Calculated properties

When In1 Rh2 Si1 (Pmmn, No. 59) is calculated with r2SCAN meta-GGA, the calculated bandgap energy is 0.00 eV.

We ran r2SCAN, for the best-conducting or the mean polarisation on titanium phosphide (TiP) (Fm-3m, No. 225) (wavelength: 633, thickness: 10) (remark: above a zero of ε1 at 1.27 eV that is too damped to count) and found that its lowest plasmon energy (best-conducting or mean polarization) is 19.79 eV.

When scandium chromite (ScCrO3) (R3c, No. 161) is calculated with r2SCAN+U, the average volume per atom is 10.6 Å³/atom.

We ran Boltzmann equation in r2SCAN on Ba1 O7 Si2 Zn2 (Cmcm, No. 63) and found that its wave-like tunneling fraction of the lattice thermal conductivity at 300 K from the Boltzmann transport equation with r2SCAN is 11.48 %, its lattice thermal conductivity anisotropy ratio κ_max/κ_min at 300 K (BTE, r2SCAN) is 1.71, its lattice thermal conductivity along the least conductive direction at 300 K (r2SCAN) is 1.98 W m-1 K-1, its average phonon broadening relative to mode frequency at 300 K from the BTE with the r2SCAN functional is 2.35 % and its directionally averaged lattice thermal conductivity κL at 300 K from the r2SCAN phonon BTE is 2.76 W m-1 K-1.

When Br1 N3 Pr4 (P6_3/mmc, No. 194) is calculated with r2SCAN meta-GGA, the density ρ is 7.07 g/cm^3, the decomposition energy (negative if stable) is 9 meV atom⁻¹ and the Fermi-level density of states is 0.58 per eV per atom.

When Ta5GeB2 (I4/mcm) is calculated with r2SCAN meta-GGA, the density ρ is 14.65 g/cm^3, the decomposition energy (negative if stable) is -44 meV atom⁻¹, the E_coh is 7.62 eV/atom and the Fermi-level density of states is 0.30 per eV per atom.

We ran HSE06 hybrid DFT on copper(II) orthovanadate (Cu3V2O8) (P-1, No. 2) (remark: without scattering by spins) and found that its a-axis lattice thermal conductivity at 300 K (BTE, HSE06) is 9.30 W m-1 K-1, its lattice contribution to the thermal conductivity along b at 300 K (Boltzmann transport, HSE06 hybrid functional) is 9.95 W m-1 K-1, its κL along c at 300 K (HSE06, phonon BTE) is 5.19 W m-1 K-1, its directionally averaged lattice thermal conductivity κL of the isotopically pure crystal at 300 K from the HSE06 phonon BTE is 8.06 W m-1 K-1 and its maximum directional lattice thermal conductivity κ_lat at T = 300 K (BTE with HSE06 force constants) is 12.20 W m-1 K-1.

We ran linear response in r2SCAN on Be1 Sc2 Si3 (P6/mmm, No. 191) (spin-orbit: if heavy) and found that its r2SCAN electron-phonon coupling constant λ including any spin-orbit correction is 0.18.